Simulation summary

| crystal | symmetry | functional | result |
|---|---|---|---|
| Y8NiPd2 | #12 | r2SCAN | closest Y–Pd contact distance 2.79 angstrom; closest Y–Ni contact distance 2.89 angstrom |
| Ti4Nb3Rh | #47 | r2SCAN | closest Ti–Rh contact distance 2.67 angstrom; closest Ti–Nb contact distance 2.77 angstrom |
| Na5At4Cl | #139 | r2SCAN+rVV10 | closest Na–Cl contact distance 2.77 angstrom; closest Na–At contact distance 3.11 angstrom |
| Mg3Pt2In | Fd-3m | r2SCAN | closest Mg–Pt contact distance 2.65 angstrom; closest Pt–In contact distance 2.78 angstrom |
| Sc3CoZn | #69 | r2SCAN | shortest Zn–Zn bond length 2.34 angstrom; closest Sc–Co contact distance 2.64 angstrom |
| ZrIrCuIn | #216 | r2SCAN | closest Ir–In contact distance 2.80 angstrom; closest Zr–Cu contact distance 2.80 angstrom; closest Zr–Ir contact distance 2.80 angstrom |
| C8H11Cl2CuN2 | #2 | r2SCAN+rVV10 | closest N–H contact distance 1.02 angstrom; closest H–C contact distance 1.08 angstrom; closest N–C contact distance 1.33 angstrom; closest Cu–C contact distance 2.01 angstrom; closest Cu–Cl contact distance 2.25 angstrom; closest H–Cl contact distance 2.27 angstrom |
| Rb3Bi5Cu2S10 | Pnnm | r2SCAN+rVV10 | closest Cu–S contact distance 2.32 angstrom; closest Bi–S contact distance 2.67 angstrom; closest Rb–S contact distance 3.23 angstrom |
| Ti3RhGe2 | #71 | r2SCAN | closest Rh–Ge contact distance 2.60 angstrom; closest Ti–Ge contact distance 2.60 angstrom; closest Ti–Rh contact distance 2.62 angstrom |
| TaMoTe4 | #6 | r2SCAN+rVV10 | closest Mo–Te contact distance 2.74 angstrom; closest Ta–Te contact distance 2.74 angstrom |
| V2WAl | #40 | r2SCAN | shortest V–V bond length 2.40 angstrom; closest V–W contact distance 2.43 angstrom; closest V–Al contact distance 2.68 angstrom |
| Ca3Rh2Ge4 | #12 | r2SCAN | closest Rh–Ge contact distance 2.42 angstrom; closest Ca–Ge contact distance 3.05 angstrom |
| MoMn2Ir | #44 | r2SCAN | shortest Mn–Mn bond length 2.65 angstrom; closest Mo–Mn contact distance 2.65 angstrom; closest Mn–Ir contact distance 2.66 angstrom |
| LaPd2Si3 | #139 | r2SCAN | shortest Si–Si bond length 2.33 angstrom; closest Pd–Si contact distance 2.42 angstrom; closest La–Si contact distance 3.21 angstrom |
| Fr2KPuBr6 | #225 | r2SCAN+rVV10 | closest Pu–Br contact distance 2.84 angstrom; closest K–Br contact distance 3.06 angstrom; closest Fr–Br contact distance 4.18 angstrom |
| Y3Pd2Zn | P4/mmm | r2SCAN | closest Y–Pd contact distance 3.03 angstrom; closest Y–Zn contact distance 3.07 angstrom |
| RbTlAl2Br8 | R-3 | r2SCAN+rVV10 | closest Al–Br contact distance 2.30 angstrom; closest Tl–Br contact distance 3.34 angstrom; closest Rb–Br contact distance 3.63 angstrom |
| Ti10NiSb5 | #97 | r2SCAN | closest Ni–Sb contact distance 2.60 angstrom; shortest Ti–Ti bond length 2.60 angstrom; closest Ti–Ni contact distance 2.73 angstrom; closest Ti–Sb contact distance 2.75 angstrom |
| KSb2Cl7 | #2 | r2SCAN+rVV10 | closest Sb–Cl contact distance 2.42 angstrom; closest K–Cl contact distance 3.20 angstrom |
| KMgCrTe3 | #11 | r2SCAN+rVV10 | closest Mg–Te contact distance 2.69 angstrom; closest Cr–Te contact distance 2.71 angstrom; closest K–Te contact distance 3.49 angstrom |
| GdCu2ScO2Se2 | #99 | r2SCAN | closest Sc–O contact distance 2.10 angstrom; closest Gd–O contact distance 2.27 angstrom; closest Cu–Se contact distance 2.47 angstrom |
| Ti6Ge2Sb | #189 | r2SCAN | closest Ti–Ge contact distance 2.58 angstrom; closest Ti–Sb contact distance 2.64 angstrom |
| Nb2Au | #129 | r2SCAN | closest Nb–Au contact distance 2.82 angstrom; shortest Nb–Nb bond length 2.86 angstrom |
| C10H12IN5O3 | #4 | r2SCAN+rVV10 | closest H–O contact distance 0.98 angstrom; closest H–N contact distance 1.01 angstrom; closest C–H contact distance 1.09 angstrom; closest C–N contact distance 1.32 angstrom; shortest C–C bond length 1.40 angstrom; closest C–O contact distance 1.41 angstrom |